DFT results

## Y<sub>2</sub>AuAl(331) surface (Fm-3m)
DFT (r2SCAN) results
specific surface energy: 1.1 J/m²

## MnZr<sub>4</sub>N<sub>5</sub> (I4/m)
DFT (r2SCAN) results
formation enthalpy: -1.7 eV atom⁻¹

## Gd2TaSnC2 (P63/mmc)
DFT (r2SCAN) results
ρ<sub>calc</sub>: 9.92 g/cm^3
energy relative to the most stable decomposition products: 53 meV/atom
E<sub>coh</sub>: 6.36 eV atom⁻¹
electronic DOS g(E<sub>F</sub>): 0.20 per eV per atom

## Sc<sub>2</sub>C(10-17) surface (R-3m)
DFT (r2SCAN) results
workfunction: 3.1 eV

## PbGe<sub>24</sub>Si<sub>11</sub>O<sub>72</sub> (P2), compare: mixture
RPBE results
volume calculated with the RPBE functional: 16.39 Å3/atom
formation energy computed using the RPBE functional: -1.782 eV atom⁻¹

## Co4Sc3Cr2V3O16 (P21), (100) surface
the study of adsorption in HSE06+D4 (starting from r2SCAN's structures) results
ΔE<sub>ads</sub>(CO) at the HSE06-D4 level: -1.38 eV

## Ni<sub>2</sub>Al<sub>5</sub>Ge(101) surface (P2<sub>1</sub>/m), ISPIN = 1
DFT (r2SCAN) results
workfunction: 4.4 eV

## MnHf<sub>3</sub>Se<sub>7</sub> (P-3)
r2SCAN+rVV10 results
calculated E<sub>g</sub>: 0.8 eV